Q: What does GGA-PBE give for the (11-20) surface of CaFCl (space group P63/mmc) (3.9 Å film)?
A: The mean distance to the nearest neighbour is 2.392 Å, the distance between the film's outermost nuclei is 2.522 Å and the shortest distance between two atoms is 2.146 Å.

Q: What does GGA-PBEsol give for a (0001)-cut slab of Fe (about 10 Å thick, with Cu for the outermost Fe) (remark: doubtful)?
A: The mean distance to the nearest neighbour is 2.369 Å, the height between the outermost atoms is 7.916 Å and the distance from a replaced site to the nearest atom of the rest of the film is 2.521 Å.

Task: estimate the r²SCAN result for the (001) surface of scheelite-type LuVO4 (space group I41/a) (5.5 Å film).
Answer: mean distance to the nearest neighbour 1.799 Å, distance between the film's outermost nuclei 4.535 Å and shortest distance between two atoms 1.696 Å

Task: estimate the PBE+D3(BJ) result for a freestanding sheet of ordered InSe0.5S0.5 (space group R3m) (4 layers).
Answer: mean distance to the nearest neighbour 2.593 Å, height between the outermost atoms 29.81 Å and mean spacing of the layers 8.179 Å

Q: What does GGA-PBEsol give for NbW2 (10-10) (space group P-3m1) (15.6 Å film)?
A: The mean distance to the nearest neighbour is 2.668 Å, the distance between the film's outermost nuclei is 13.92 Å and the shortest distance between two atoms is 2.538 Å.

Q: What does GGA-PBEsol give for the (010) surface of RbCuBr3 (space group Pbcn) (18.3 Å film) (remark: not the ground state)?
A: The mean distance to the nearest neighbour is 2.647 Å, the distance between the film's outermost nuclei is 15.93 Å and the shortest distance between two atoms is 2.443 Å.

Task: estimate the GGA-PBEsol result for YAlN2 (11-20) (space group R-3m) (9.6 Å film).
Answer: mean distance to the nearest neighbour 1.998 Å, distance between the film's outermost nuclei 8.715 Å and shortest distance between two atoms 1.892 Å

Q: What does GGA-PBE give for ordered Cd0.5Zn0.5Se0.5Te0.5 (11-20) (space group P3m1) (4.4 Å film)?
A: The mean distance to the nearest neighbour is 2.509 Å, the distance between the film's outermost nuclei is 2.633 Å and the shortest distance between two atoms is 2.417 Å.

Q: What does GGA-PBEsol give for RuCuAl2 (110) (space group P4/mmm) (6.4 Å film)?
A: The mean distance to the nearest neighbour is 2.548 Å, the distance between the film's outermost nuclei is 4.357 Å and the shortest distance between two atoms is 2.508 Å.

Task: estimate the GGA-PBEsol result for ordered TiGe0.5Si1.5 (100) (space group C2) (6.3 Å film).
Answer: mean distance to the nearest neighbour 2.542 Å, distance between the film's outermost nuclei 4.440 Å and shortest distance between two atoms 2.504 Å

Task: estimate the GGA-PBEsol result for L10 CoNi (110) (space group P4/mmm) (6.9 Å film).
Answer: mean distance to the nearest neighbour 2.367 Å, distance between the film's outermost nuclei 5.046 Å and shortest distance between two atoms 2.353 Å

Q: What does GGA-PBE give for ordered In0.5Ga0.5As0.5Sb0.5 (010) (space group Pmm2) (6.6 Å film)?
A: The mean distance to the nearest neighbour is 2.655 Å, the distance between the film's outermost nuclei is 5.021 Å and the shortest distance between two atoms is 2.499 Å.